DFT results

BiSI (Pmmn) | an optimally tuned hybrid (PBE-based, with a spin-orbit correction) | offset of the lowest direct gap above the band gap, calculated with the optimally tuned hybrid: 0.04 eV
K3Au3As2 (R-3m) | an optimally tuned hybrid (PBE-based, with a spin-orbit correction) | offset of the lowest direct gap above the band gap, calculated with the optimally tuned hybrid: 0.00 eV